Free holes in AuAlS2 (space group P63/mmc) was studied in r²SCAN with spin–orbit coupling, where its Seebeck coefficient at 600 K (doping 1e+18 per cm³) equals 749 μV/K, its Seebeck coefficient at 600 K (doping 1e+19 per cm³) equals 551 μV/K, its Seebeck coefficient at 600 K (doping 1e+20 per cm³) equals 355 μV/K and its Seebeck coefficient at 600 K (doping 1e+21 per cm³) equals 183 μV/K.